| Crystal | Symmetry | Case | Functional | Lowest zone-center optical phonon frequency (negative if imaginary) [cm⁻¹] | Relative permittivity εr (electronic contribution, averaged over directions) | Long-wavelength index of refraction (isotropic average) | ne − no |
|---|---|---|---|---|---|---|---|
| tetragonal Sr2GeO4 | I4/mmm | -1% equibiaxial strain in (001) | r²SCAN | 134.9 | 3.737 | 1.933 | 0.000 |